Computed values

## Y4Ag3Zn (space group P4/mmm)
r²SCAN results
remark: metallic, and in good metals electrons carry most of the heat
B/G ratio: 2.17
longitudinal sound velocity: 4.16 km/s
speed of sound (transverse waves): 2.22 km/s
average speed of sound: 2.49 km/s
Debye temp.: 258 K
theoretical minimum κL: 0.58 W/mK

## LaAgZn (space group C2/m)
r²SCAN results
remark: metallic, and in good metals electrons carry most of the heat
B/G ratio: 3.81
longitudinal sound velocity: 3.24 km/s
speed of sound (transverse waves): 1.43 km/s
average speed of sound: 1.61 km/s
Debye temp.: 168 K
theoretical minimum κL: 0.42 W/mK

## As1 B2 La3 Rh9 (space group #164)
r²SCAN results
remark: metallic, and in good metals electrons carry most of the heat
B/G ratio: 6.90
longitudinal sound velocity: 4.50 km/s
speed of sound (transverse waves): 1.57 km/s
average speed of sound: 1.78 km/s
Debye temp.: 208 K
theoretical minimum κL: 0.65 W/mK

## La4 Pt1 S1 Se2 (space group #10)
r²SCAN+rVV10 results
remark: metallic, and in good metals electrons carry most of the heat
B/G ratio: 2.23
longitudinal sound velocity: 4.05 km/s
speed of sound (transverse waves): 2.15 km/s
average speed of sound: 2.40 km/s
Debye temp.: 236 K
theoretical minimum κL: 0.51 W/mK